formula, system, theory, remark, result
interstitial O near the interface of Hf0.5Zr0.5O2/SiO2 on Si(001), "1.9 Å into the amorphous Hf0.5Zr0.5O2 from interface 2, the first interface of SiO2 with Hf0.5Zr0.5O2, bonded to 2 Hf + 1 O at charge 0, bonded to 2 Hf + 1 Zr at charge -2", HISS, one site in one model; shallow levels aren't counted, single stable charge state over the full range of E_F in the Si gap -2 e
isolated Al adatom at the B-type step (triangular microfacet) on Zn(0001), -, transition-state theory on r2SCAN+rVV10, "this method missed its lab check on barriers; the adatom is metastable, as it's lower once it enters or rearranges the surface; probably depends on the cell's size; the prefactor is assumed, and may be tenfold off; only a scale, as the barrier is under 3 kT", terrace diffusion hop rate per path at 250 °C 4.5e+11 s⁻¹; terrace diffusion hop rate per path at 400 °C 7.3e+11 s⁻¹
amorphous Ta2O5 with 4.7 OH groups/nm², "adsorbed product of the step O-H* + Ta(NMe2)5 → O-Ta(NMe2)4* + HNMe2, coverage 0.79 per nm²", r2SCAN on r2SCAN+rVV10 geometries, "one small patch, and a learned potential made the glass; the surface is metastable, as it has a lower form; the product may have lower forms", change in vacuum level on adsorption (after minus before) -0.26 eV
the gas-phase insertion RhH(CO)4 + GeH2 → Rh(GeH3)(CO)4, -, transition-state theory with Eckart tunneling on r2SCAN-D4//ωB97X-D3(BJ), "the same calculation in ωB97M-V missed its lab check on rates; a lower saddle may exist; overstated, as the saddle lies below the reactants; may be far slower at low pressure", log10(k_∞/cm³ molecule⁻¹ s⁻¹) at 100 °C -9.5; log10(k_∞/cm³ molecule⁻¹ s⁻¹) at 200 °C -9.5; log10(k_∞/cm³ molecule⁻¹ s⁻¹) at 300 °C -9.4; log10(k_∞/cm³ molecule⁻¹ s⁻¹) at 400 °C -9.4
gaseous InCl3(thf), name: trichloro(tetrahydrofuran)indium, binary-encounter-Bethe (BEB) theory on G0W0 levels//ωB97X-D3(BJ), not checked against measurements, "k_iz (Maxwellian, T_e = 2 eV) 4.6e-16 m³/s; k_iz (Maxwellian, T_e = 3 eV) 4.4e-15 m³/s; k_iz (Maxwellian, T_e = 5 eV) 3.2e-14 m³/s; k_iz (Maxwellian, T_e = 10 eV) 1.7e-13 m³/s"
α-cristobalite SiO2(101) with 4.9 single silanols per nm², "reaction O-WF5* + BH3 → O-WHF4* + BH2F (ligand swap with a co-reactant; following O-H* + WF6 → O-WF5* + HF; the grafted W is bonded to one O of the surface), 1.63 nm² cell", transition-state theory on RPBE//r2SCAN+rVV10, not checked against measurements; a higher saddle may lie on the way; a lower path may exist, "log10[k(300 °C)/s⁻¹], starting from the adsorbed state 2.3; log10[k(400 °C)/s⁻¹], starting from the adsorbed state 3.7"
"antipolar orthorhombic (Pbca) ZrO2 doped with 6.25 cat.% Ba, charge-compensated by oxygen vacancies on 3.12% of the O sites", "clamped to the polar phase's (111) plane at -2% biaxial strain, in its own lowest orientation, one quasi-random Zr30Ba2O62 cell", HSE06 on r2SCAN+rVV10 geometries, not checked against measurements, calculated energy gap (counting any defect levels) 5.36 eV
"initially bare amorphous HfO2, then modified (O replaced by 2 Br: 2.5 per nm²)", "recoil ejection of HfBr from the surface, kick along the outward normal to the group HfBr as a whole with ligands that it shared with its neighbours, which has 3 Hf-O, 3 Hf-Br and 1 Br-Hf bonds to the surface and whose Hf lies 1.62 Å below the highest atom, 1.19 nm² cell at 0 K, one trajectory after a recoil of 20.29 eV, the departing fragment being the kicked atoms with any ligands that hung on them, less any that have broken away", r2SCAN molecular dynamics, a learned potential made the glass, "F_max, restoring force on the departing fragment 7.06 eV/Å; rise of the departing fragment at the greatest force 0.90 angstrom"
zinc-blende silicon carbide, "substitutional nickel on the silicon site (Ni_Si), 3C polytype, charge +1, spin 1/2, about C3v symmetry, nucleus: C with 3 Si at 1.89 to 1.91 Å and 1 Ni at 1.93 Å, 1.93 Å from the atom with the most spin, mean of 3 alike", r2SCAN on HSE06 geometries, in a test radical the isotropic part was over 25% off the all-electron value, ¹³C isotropic hyperfine parameter a_iso 6.38 MHz; b(¹³C) (where A∥ = a + 2b) -3.80 MHz
amorphous InGaZnO4 with 6.9 OH/nm², "band of the antisymmetric C-H stretch of CH3 bonded to Si (6 modes per cell) at the reacting site after the step O-H* + SiMe3(NMe2) → O-SiMe3* + HNMe2, 1.2 nm² cell", rev-vdW-DF2, "such values missed their lab check in r2SCAN+rVV10; one small patch, and a learned potential made the glass; the product may have lower forms", harmonic vibrational frequency (intensity-weighted average) 3004 cm⁻¹
cleavage of the Si-Si linkage in the Si cluster model SiH3-SiH3 by H2O in aqueous solution, "6 further explicit waters, in pure water, associative path", DLPNO-CCSD(T)/CBS//B3LYP-D4 plus ωB97M-V/SMD solvation, this method missed its lab check, "ΔG(separated reactants → reactant complex) at 25 °C 26.5 kJ/mol; ΔG(separated reactants → TS1) for Si-O formation with 2 H transfers at 25 °C 129.3 kJ/mol; G_rel of the 1st intermediate (adduct, T = 25 °C, referenced to separated reactants) 121.6 kJ/mol; free energy of the Si–Si cleavage transition state TS2 at 25 °C relative to the reactants at infinite separation 136.1 kJ/mol; ΔG(IM2) relative to isolated reactants (bond cleaved, new group on central atom, T = 25 °C) 117.1 kJ/mol; G_rel of the 3rd TS (H transfer, T = 25 °C, zero at separated reactants) 117.7 kJ/mol"
second intermediate in the aqueous cleavage of the Si-O bond of SiF3-OTi(OH)3 (a cluster model of a silicate of Ti) by HF2⁻, "3 further explicit waters, etchant at 1 mol/L, associative path; at this point: adduct", ωB97M-V/SMD//B3LYP-D4, -, Wiberg bond index (WBI) for the Si-O bond to the departing group 0.52; IAO partial charge of the central Si 1.98 e; IAO-derived partial atomic charge on the O being displaced -0.73 e
the reaction SiFI2* → SiFI* + I* on Si/Ti-terminated Ti5Si3(0001), -, harmonic transition-state theory on optB88-vdW//rev-vdW-DF2, "the same calculation in rev-vdW-DF2 missed its lab check on barriers; the program warned about an electronic state; the barrier may be far too high, as the path may not begin at the reactant's lowest pose", "lg(k_fwd/s⁻¹) at 200 °C 5.4; lg(k_fwd/s⁻¹) at 300 °C 6.7; lg(k_fwd/s⁻¹) at 400 °C 7.6; log10 of the reverse rate coefficient in s⁻¹ per surface site at 300 °C, for unit coverages of the reacting species -5.6"
m-Hf0.5Zr0.5O2 (space group P21/c) with substitutional La at 6.25% of cation sites and Cl at 3.12% of anion sites, "stress-free, one quasi-random Hf15Zr15La2O62Cl2 cell", r2SCAN+rVV10, -, density 7.848 g/cc; effective frequency of the polar phonons 326 cm⁻¹
Si(100)-(2×1):H with one H bonded to each Si of every dimer, "gain peak (mostly the antisymmetric C-H stretch of CH3 bonded to O; the lower in wavenumber of 2 such) in the infrared difference spectrum (after less before, reacting groups only, field normal to the surface, 20 cm-1 line width) of the step Si-H* + SiPh(OMe)3 → Si-SiPh(OMe)2* + MeOH, 1.2 nm² cell", r2SCAN+rVV10, the product may have lower forms, harmonic normal-mode frequency 3045 cm⁻¹
baddeleyite (zirconia), "substitutional cobalt on the zirconium site (Co_Zr), charge +2, spin 5/2, about C1 symmetry", PBEsol on HSE06 geometries, "a lower, rearranged state exists; the ground state is unsure; another electronic state than HSE06's", net unpaired spin on all cobalt atoms combined 2.25 electrons; net unpaired spin on all oxygen atoms combined 2.76 electrons; net unpaired spin on all zirconium atoms combined -0.01 electrons
reaction Al(N(CH3)2)2* → Al(N(CH3)2)* + N(CH3)2* on Al-terminated D023-ZrAl3(110), -, RPBE//rev-vdW-DF2, -, transition-state energy relative to the adsorbed reactant 0.84 eV
reaction Ni(CH2CHCH2)(Cp)* → Ni(CH2CHCH)(Cp)* + H* on Si-terminated NiSi2(111) precovered with 5.2 CH2CHCH2 per nm², 1.15 nm² cell, harmonic transition-state theory on optB88-vdW//rev-vdW-DF2, "the same calculation in rev-vdW-DF2 missed its lab check on clean surfaces' barriers; the layer has a lower arrangement that the search missed; the surface itself rearranges; counts from the reactant's rearranged layer; the top may be too high, as its layer is in a higher form than the reactant's; the search may have missed a lower arrangement of the layer; may be too fast, as any rise to the separated fragments isn't counted", "log10 of the probability of reaction per impinging gas molecule at 300 °C, provided the layer does not block it -14.6"
gaseous Cr(CO)4(NCMe), name: (acetonitrile)tetracarbonylchromium, ωB97M-V//ωB97X-D3(BJ), -, proportion of Cr 3d character in the extra electron's orbital at the rearranged anion geometry 58 %; proportion of C 2p character in the extra electron's orbital at the rearranged anion geometry 18 %; proportion of O 2p character in the extra electron's orbital at the rearranged anion geometry 9 %; proportion of C 2s character in the extra electron's orbital at the rearranged anion geometry 5 %; proportion of N 2p character in the extra electron's orbital at the rearranged anion geometry 4 %; root-mean-square radius of the orbital occupied by the excess electron in the rearranged anion 1.6 angstrom
product complex of the gas-phase silylation NbH3Cp2 + SiH4 → NbH3(SiH3)Cp + CpH, singlet, PBE0-D3(BJ)//ωB97X-D3(BJ), not checked against measurements, enthalpy relative to the separated reactants at 298 K 41.4 kJ/mol
aqueous Mo-O scission with HF2⁻ as the etching species (MoO2(OH)-OMoO2OH cluster for MoO3), "4 further explicit waters, etchant at 1 mol/L, a path on which the metal first binds the new group", PBE0-D3(BJ)/SMD//B3LYP-D4, "this method missed its lab check; includes the metal's uptake of water; the metal may hold too few waters; forms with a further bridge, which can be much lower, were left out", "ΔG(separated reactants → Int3, 25 °C) with the bond unbroken and a new metal-bound group other than H₂O -26.6 kJ/mol; TS4 Gibbs energy ΔG referenced to the separate reactants at 25 °C (Mo–O bond rupture) -12.8 kJ/mol; product-complex free energy at 25 °C, referenced to the free reactants -35.3 kJ/mol"
amorphous In-Ga-Zn oxide (In:Ga:Zn = 4:2:3), "Ga atom (neighbours O at 1.82, 1.87 and 1.89 Å; H at 1.58 Å; nearest metal Zn at 3.20 Å; 1.58 Å from the defect) at an O vacancy with one H 3.4 Å away (charge -1; as H on metal; the missing O was bonded to 1 In, 1 Ga and 2 Zn; the metals nearest to the vacant site are In at 1.4 Å, In at 2.1 Å, In at 2.1 Å, Zn at 3.0 Å and Ga at 3.4 Å)", r²SCAN, "not checked against measurements; a learned potential made the glass; metals trap two of the electrons, and in HSE06 such forms are almost never as stable as charge +1; without the cell's charged background, about 0.2 eV higher per unit of positive charge; with the core hole its sign may differ", initial-state ΔBE(Ga 1s) vs. the Ga mean in the defect-free film 0.46 eV; initial-state chemical shift of the Ga 1s XPS binding energy from the same atom's defect-free value -0.07 eV
"elementary step SiH2I2(ads) → SiHI2(ads) + H(ads) on CH2CHCH2-precovered (2.9 nm⁻²) δ-Ni2Si(100) with Ni termination, indexed in the b < a < c setting", 1.05 nm² cell, harmonic transition-state theory on RPBE//rev-vdW-DF2, "the layer rearranges into a higher form than its reference, and a lower one may exist; it may split as it lands", lg(k_fwd/s⁻¹) at 200 °C 10.8; lg(k_fwd/s⁻¹) at 300 °C 11.2; lg(k_fwd/s⁻¹) at 400 °C 11.5
glassy Al3O3N, "one triplet O2 molecule, at one cell's bottleneck, centred 1.08 Å from the nearest atom of the undisturbed glass, closest contact O to Al 2.01 Å", transition-state theory on r2SCAN+rVV10, "not checked against measurements; a learned potential made the glass; bonds of the glass change; the search can miss sites where the gas takes an electron or reacts; for the intact gas, which may also react with the glass; the gas is partly an ion, which semilocal DFT favours; some of the gas's spin passes to the glass; the barrier is only a lower bound for its path; uncertain by an order of magnitude or more; a real film may be far more permeable", log10 P at 25 °C for that cell (dilute-gas permeability P in mol/(m·s·Pa)) -76.1; log10 P at 200 °C for that cell (dilute-gas permeability P in mol/(m·s·Pa)) -53.9; log10 P at 400 °C for that cell (dilute-gas permeability P in mol/(m·s·Pa)) -42.6